Formula; Symmetry; Case; Method; Remark; Result
cubic Cu₃NbS₄(110)/cubic Si(110) heterojunction, coincidence cell 2; -; -; r2SCAN+rVV10 with HSE06 band edges; -; "valence-band offset (Cu₃NbS₄ minus Si) -0.905 eV; conduction-band offset (Cu₃NbS₄ minus Si) 0.557 eV"
Ia-3 Sc2O3(100) on Pbca HfO2(001); -; -; r2SCAN+rVV10 with HSE06 band edges; -; "valence-band offset (Sc₂O₃ minus HfO₂) 0.587 eV; conduction-band offset (Sc₂O₃ minus HfO₂) 0.263 eV"
Ga₂GeSe; No. 122; -; r2SCAN+rVV10; -; heat of formation -0.34 eV per atom
Al3Y on amorphous HfO2; -; -; DFT-r2SCAN; "a learned potential made the glass; this method failed a lab check: effective work function on HfO₂"; EWF 3.40 eV
HfN₆Sc₅; No. 12; -; DFT-r2SCAN; -; cell volume per atom 11.4 Å³ per atom
tetragonal Fe₂B(101) on top of cubic BeS(110); -; -; r2SCAN+rVV10 with HSE06 band edges; this method failed a lab check: a barrier's change between two metals on one substrate; "electron barrier height 1.63 eV; hole barrier height 2.45 eV"
Fm-3m InTe(100) on F-43m AlAs(110); -; -; r2SCAN+rVV10; this method failed a lab check: work of separation; work of separation 0.494 J/m²
CoSi₂ on CdTe(110); -; -; r2SCAN with HSE06 band edges; "this method failed a lab check: a barrier's change between two contacts on one III–V crystal; this method failed a lab check: a barrier's change between two nitrides or other such compounds on Si or Ge"; "electron barrier height 0.224 eV; hole barrier height 1.02 eV"
cubic GeTe(111)/InSe(0001) (P6₃/mmc) heterojunction; -; -; r2SCAN+rVV10 with HSE06 band edges; -; "valence-band offset (GeTe minus InSe) 1.27 eV; conduction-band offset (GeTe minus InSe) 0.426 eV"
orthorhombic GeS(001) covered by rock-salt TbN(100); -; -; r2SCAN+rVV10; -; "work of separation 1.17 J/m²; shortest interatomic distance across the interface 1.89 Å; interface dipole -1.65 eV"
β-AlIn₀.₂₅Ga₀.₇₅O₃/β-Al₀.₅Ga₁.₅O₃ interface on a (2̄01) β-Ga₂O₃ substrate; -; -; a dielectric-dependent hybrid with spin–orbit coupling; -; "conduction-band offset (β-Al₀.₅Ga₁.₅O₃ minus β-AlIn₀.₂₅Ga₀.₇₅O₃) -0.313 eV; calculated energy gap of β-AlIn₀.₂₅Ga₀.₇₅O₃ 5.75 eV; calculated energy gap of β-Al₀.₅Ga₁.₅O₃ 5.41 eV"
rhombohedral SrSn₂As₂(0001) covered by C49 ZrSi₂(001), coincidence cell 2; -; -; r2SCAN+rVV10; -; "work of separation 0.828 J/m²; shortest interatomic distance across the interface 2.59 Å; interfacial contact potential 0.660 eV"
K in Cu at 900 K; -; -; DFT-r2SCAN; -; "Gibbs free energy of grain boundary segregation -1.79 eV; ΔE_seg (deepest site) -1.99 eV; lattice volume expansion per solute atom 16.7 Å3"
L21 Cu₂InSc; -; partner: Al(001), face: (1 1 0); a learned potential, on a structure that it relaxed and DFT didn't; -; work of adhesion to Al(001) from a machine-learning potential (structure relaxed with the potential, not with DFT) 2.45 J/m²
cubic PbTe(110) covered by tetragonal AgInS₂(101), coincidence cell 2; -; -; r2SCAN+rVV10; -; "work of separation 0.651 J/m²; shortest interatomic distance across the interface 2.81 Å; interface dipole 1.22 eV"
trigonal MgI₂(011̄1)/tetragonal Tb₂O₂Te(101) heterojunction; -; -; r2SCAN+rVV10 with HSE06 band edges; 4f levels left out; "valence-band offset (MgI₂ minus Tb₂O₂Te) -1.47 eV; conduction-band offset (MgI₂ minus Tb₂O₂Te) 0.901 eV"
4H SiC(112̄0)/trigonal SiO₂(101̄0) heterojunction; -; -; r2SCAN+rVV10 with HSE06 band edges; -; "valence-band offset (SiC minus SiO₂) 2.80 eV; conduction-band offset (SiC minus SiO₂) -1.92 eV"
monoclinic InNbO₄(010)/orthorhombic BaCl₂(001) heterojunction; -; -; r2SCAN+rVV10 with HSE06 band edges; -; "valence-band offset (InNbO₄ minus BaCl₂) -0.166 eV; conduction-band offset (InNbO₄ minus BaCl₂) -1.55 eV"
cubic BN(100) covered by HfO₂(010) (Pbca); -; -; r2SCAN+rVV10; -; "work of separation 5.46 J/m²; shortest interatomic distance across the interface 1.52 Å; interface dipole -3.29 eV"
Hf5Ge3 on Ge(111); -; -; DFT-r2SCAN; -; areal energy density of the interface 0.939 J/m²
monolayer LaOBr stacked on monolayer WTeS; -; -; r2SCAN+rVV10; -; "interfacial binding energy (E_b) 13.1 meV Å⁻²; van der Waals gap 3.42 Å; interface dipole -0.0909 eV"
cubic TiN(100) on top of cubic Li₂AgSb(100); -; -; r2SCAN+rVV10 with HSE06 band edges; this method failed a lab check: a barrier's change between two metals on one substrate; "electron barrier height 0.907 eV; hole barrier height -0.241 eV"
Fm-3m Pt(111) on Cmc21 MoP2(111); -; -; r2SCAN+rVV10; -; "work of separation 3.76 J/m²; shortest interatomic distance across the interface 2.24 Å; interfacial contact potential 0.970 eV"
orthorhombic Pd₂B(010) on top of stannite Cu₂CdGeTe₄(001); -; -; r2SCAN+rVV10 with HSE06 band edges; this method failed a lab check: a barrier's change between two metals on one substrate; "electron barrier height 0.224 eV; hole barrier height 0.302 eV"